DFT results

compound & space group & theory & remark & energy of mixing from Pd3Sn4 and Pt3Sn4 in the C2/m structure [meV/atom] \\
\hline
Pd2PtSn4 & C2/m & AM05 & doubtful: it includes the strain energy of another functional's geometry & -20.43 \\